According to MS-PBEl, Nb_Ti in TiMnFe4 in F-43m (1 in 4) (remark: doubtful: it includes the strain energy of another functional's geometry) has a ΔE_sub of 0.22 eV. At the PBEsol level, ordered In0.5Al0.5P0.5As0.5 in P222_1 shows a mean atomic volume of 24.0 Å³ per atom. According to HSE12s, Pb_Ni in delta-Al3Ni2 (1 in 12) has a DOS near E_F (about ±0.4 eV) of 0.174 states/eV per atom. According to HSE06, As substituting for Sb in CsK2Sb in Fm-3m (1 in 8) has a ΔE_sub of 0.57 eV. At the HSE06 level, a (110) slab of CaMgLaAg in P4mm (10.6 Å film) (remark: doubtful: it includes the strain energy of another functional's geometry) shows a surface energy σ of 0.72 J/m2. At the GAM level, Pt substituting for Ni in 2H-BaNiO3 in P63/mmc (1 in 6) shows a calculated widest gap in the density of states around E_F of 0.826 eV and a calculated energy separation between the highest filled and lowest empty states of 0.826 eV. According to r2SCAN, neutral V_Cd (site 2 of 3) in ordered CdS0.2Te0.8 in I-4m2 (30-atom cell) has a mean radial displacement of the defect's first coordination shell (positive outward) of -0.256 angstrom and a largest displacement magnitude among host-lattice atoms of 0.269 angstrom. According to HSE06, a (10-10) slab of TiNbSi in P-62m (17.6 Å film) has a calculated E_gap of 0.00 eV.